Simulation summary

compound & space group & system & theory & remark & isotropic component of the ¹⁸³W hyperfine interaction [MHz] \\
\hline
HfZrO$_4$ & Pc, monoclinic & hafnium-site tungsten adjacent to hafnium-site silicon, polar orthorhombic phase, Hf and Zr in alternate (001) planes, charge +1, spin 1/2, about C1 symmetry, nucleus: W with 7 O at 1.87 to 2.36 Å, part of the defect and with the most spin & DD-PBE0 on HSE06 geometries & transition-metal guests' couplings missed their lab check; much of the isotropic part may be the PAW potential's error; the PAW potential made test molecules' isotropic parts too large; the orbital term is left out, and may be large; the isotropic part lacks core polarization & -198 \\
InGaZnO$_4$ & P2/m, monoclinic & gallium-site tungsten, Ga and Zn ordered in rows, charge +1, spin 1, about Cs symmetry, nucleus: W with 5 O at 1.88 to 2.14 Å, part of the defect and with the most spin & DD-PBE0 on HSE06 geometries & transition-metal guests' couplings missed their lab check; much of the isotropic part may be the PAW potential's error; the PAW potential made test molecules' isotropic parts too large; the orbital term is left out, and may be large; the isotropic part lacks core polarization & -183 \\